Calculated properties

With transition-state theory on rev-vdW-DF2//r2SCAN+rVV10, we obtain for the reaction OH* + OctPO3H2 → C8H18O3P* + H2O (OctPO3H2 = octylphosphonic acid) on amorphous SiO2 with 4.1 OH per nm² (2.90 nm² cell, gas at 10 Pa) (remark: this method missed its lab check on sticking probabilities; one patch of a glass that a learned potential made; the slab has a lower form; with estimated vibrations) an Ea(from adsorbed state, 250 °C) in the Arrhenius rate law of 0.96 eV, a log10 of the rate constant from the adsorbed state in s⁻¹ at 250 °C of 2.5, a log10(k_−1/s⁻¹) for the reverse step at 250 °C of 7.7 and a log10 γ (γ = reaction probability per collision) at 250 °C of -3.2.